Computed values

With optB88-vdW, we obtain for ScInNb₂S₄Se₄ (space group #8) a density of states within about 0.4 eV of the Fermi energy of 0.260 states/eV per atom. Calculations on an As-for-S substitution (next to 3 Ta) in TaMoS₂Se₂ (space group #156) (1 in every 8 substituted) with PBE+D3(BJ) yield a density of states within about 0.4 eV of the Fermi energy of 0.374 states/eV per atom. With GGA-PBE, we obtain for a neutral N interstitial in Ti6SeS5 (space group P-6m2) (36-atom cell) a density of states within about 0.4 eV of the Fermi energy of 0.589 states/eV per atom. With GGA-PBE, we obtain for a Zn-for-Cu substitution (site 2 of 2) in famatinite Cu₃SbS₄ (space group #121) (Zn doping level: 8.33%) a density of states within about 0.4 eV of the Fermi energy of 0.384 states/eV per atom. Calculations on NbW₃Se₂S₂Te₄ (space group #6) with DFT-LDA (remark: doubtful: the average over energy may be far from the value at the Fermi level itself, and can even change the other way) yield a density of states within about 0.4 eV of the Fermi energy of 0.312 states/eV per atom. With GGA-PBE, we obtain for LiAg₂Ga (space group #225) (remark: doubtful: the k-mesh, or the interpolation on it, may be too coarse) a density of states within about 0.4 eV of the Fermi energy of 0.254 states/eV per atom. Calculations on a neutral Cr vacancy in MoCrAl (space group I4mm) (27-atom cell) with RPBE (remark: doubtful) yield a density of states within about 0.4 eV of the Fermi energy of 0.740 states/eV per atom. Calculations on a neutral C vacancy in SiC (carborundum) (space group #139) (biaxial ε∥ = +2% on (001), 32 atoms/cell) with vdW-DF-cx yield a density of states within about 0.4 eV of the Fermi energy of 0.115 states/eV per atom. Calculations on a neutral Cd vacancy (11-fold site) in gamma-brass Au₅Cd₈ (26 atoms per supercell) with r2SCAN+D3(BJ) (remark: doubtful) yield a density of states within about 0.4 eV of the Fermi energy of 0.289 states/eV per atom. With PBEsol+D3(BJ), we obtain for LaCd₄ (space group #69) a density of states within about 0.4 eV of the Fermi energy of 0.670 states/eV per atom. With GGA-PBE, we obtain for a Zr-for-Ca substitution in C15 CaAl₂ (space group #227) (Zr doping level: 25%) a density of states within about 0.4 eV of the Fermi energy of 0.470 states/eV per atom. Calculations on Hf₂CSi (space group #44) with r²SCAN yield a density of states within about 0.4 eV of the Fermi energy of 0.628 states/eV per atom. Calculations on CoNiIrSi₆ (space group #44) with GGA-PBEsol yield a density of states within about 0.4 eV of the Fermi energy of 0.267 states/eV per atom and a mixing energy relative to CoNi₂Si₆ and CoIr₂Si₆ in the Immm structure of -7.636 meV atom⁻¹. Calculations on a neutral C vacancy in TiVCN (space group #160) (28 atoms per supercell) with r2SCAN+rVV10 yield a density of states within about 0.4 eV of the Fermi energy of 0.467 states/eV per atom. With AM05, we obtain for a neutral Li antisite on the Hg site in CsCl-type LiHg (32 atoms per supercell) a density of states within about 0.4 eV of the Fermi energy of 0.296 states/eV per atom. With GGA-PBEsol, we obtain for a neutral Mo vacancy in TiMoSi₄ (space group #13) (24 atoms per supercell) a density of states within about 0.4 eV of the Fermi energy of 0.359 states/eV per atom. Calculations on Ta₂TiVB₄ (space group #10) with vdW-DF-cx yield a density of states within about 0.4 eV of the Fermi energy of 0.263 states/eV per atom. With GGA-PBE, we obtain for neutral O in an interstitial position in NbSi₂ (niobium disilicide) (space group #153) (27 atoms per supercell) a density of states within about 0.4 eV of the Fermi energy of 0.290 states/eV per atom. With GGA-PBE, we obtain for the SrPtAs(112̄0) surface (space group #194) (8.6 Å thick film) a density of states within about 0.4 eV of the Fermi energy of 0.683 states/eV per atom. With r²SCAN, we obtain for CuAlSiSe4 (space group C2) (remark: doubtful) a density of states within about 0.4 eV of the Fermi energy of 0.247 states/eV per atom. With GGA-PBEsol, we obtain for a F-for-O substitution (next to 2 Ti) in Ba₂TiNbO₆ (space group #65) (1 in every 18 substituted) a density of states within about 0.4 eV of the Fermi energy of 0.246 states/eV per atom. With GGA-PBEsol, we obtain for CSi₃ (space group #156) (with -0.5% equibiaxial strain applied parallel to (0001)) (remark: doubtful) a density of states within about 0.4 eV of the Fermi energy of 0.214 states/eV per atom. Calculations on a neutral N vacancy (site 1 of 5) in HfZr₃TiN₅ (space group #160) (40 atoms per supercell) with GGA-PBEsol yield a density of states within about 0.4 eV of the Fermi energy of 0.327 states/eV per atom. Calculations on a Cu-for-Ir substitution in Ru₅Ir (space group #155) (1 in every 4 substituted) with DFT-LDA yield a density of states within about 0.4 eV of the Fermi energy of 0.881 states/eV per atom. With DFT-LDA, we obtain for a Sb-for-Si substitution (12-fold site) in C49 titanium disilicide (Sb doping level: 25%) a density of states within about 0.4 eV of the Fermi energy of 0.525 states/eV per atom. With GGA-PBE, we obtain for Ga₇AsSb₆ (space group #8) (remark: doubtful) a density of states within about 0.4 eV of the Fermi energy of 0.051 states/eV per atom. With DFT-LDA, we obtain for a Hf-for-vanadium substitution in SbVS₄ (space group #187) (1 in every 4 substituted) a density of states within about 0.4 eV of the Fermi energy of 0.555 states/eV per atom, a degree of spin polarisation around EF of -2.13 %, a total spin moment ms of the cell of 2.571 μ_B and a maximum local spin moment of 0.773 μ_B. Calculations on a C-for-B substitution (site 2 of 4) in WCrB₈ (space group #12) (C doping level: 6.25%) with GGA-PBE yield a density of states within about 0.4 eV of the Fermi energy of 0.146 states/eV per atom. Experimentally, MgCu2O3 (Pmmn) has an ordered moment of 0.32 μB (for Cu). With GGA-PBE, we obtain for MgCu2O3 (space group Pmmn) a density of states within about 0.4 eV of the Fermi energy of 0.367 states/eV per atom, a degree of spin polarisation around EF of 0.95 % and a maximum local spin moment of 0.018 μ_B. With AM05, we obtain for a neutral Sn interstitial in SnSi₃ (space group #166) (32 atoms per supercell) a density of states within about 0.4 eV of the Fermi energy of 0.167 states/eV per atom. Calculations on 1H-CaAlSi with r²SCAN yield a density of states within about 0.4 eV of the Fermi energy of 0.323 states/eV per atom. Calculations on Pt₃NiSi₄ (space group #11) with r²SCAN yield a density of states within about 0.4 eV of the Fermi energy of 0.252 states/eV per atom.